DFT results

| formula | system | functional | remark | result |
|---|---|---|---|---|
| O vacancy near the amorphous Al<sub>2</sub>O<sub>3</sub>/amorphous In<sub>3</sub>GaZn<sub>2</sub>O<sub>8</sub> interface | 1.3 Å into the amorphous Al2O3 from interface 1 | HISS | one site in one model; one charge is only metastable; a nearby site is lower; a lower state of another sort isn't counted; a lower structure may be missing; the same calculation in HSE06 missed its lab check | defect level (+2/+1) above E<sub>V</sub> of a-In<sub>3</sub>GaZn<sub>2</sub>O<sub>8</sub> 4.09 eV; defect level (+2/0) above E<sub>V</sub> of a-In<sub>3</sub>GaZn<sub>2</sub>O<sub>8</sub> 3.73 eV |
| O vacancy near the amorphous HfO<sub>2</sub>/amorphous In<sub>3</sub>GaZn<sub>2</sub>O<sub>8</sub> interface | 6.6 Å into the amorphous In3GaZn2O8 from interface 2, at a site bonded to 1 Ga + 1 In + 1 Zn | HSE06 hybrid DFT | one site in one model; the glass itself may hold the carrier; the defect moves or rebonds away from this site; a nearby site is lower; a lower state of another sort isn't counted; not converged with the cell's size; a lower structure may be missing; this method missed its lab check | defect level (+2/0) above E<sub>V</sub> of a-In<sub>3</sub>GaZn<sub>2</sub>O<sub>8</sub> 1.61 eV; E<sub>CBM</sub>(a-In<sub>3</sub>GaZn<sub>2</sub>O<sub>8</sub>) − ε(+2/0) 0.66 eV; defect level (+2/0) above E<sub>V</sub> of a-HfO<sub>2</sub> 1.83 eV; E<sub>CBM</sub>(a-HfO<sub>2</sub>) − ε(+2/0) 3.72 eV |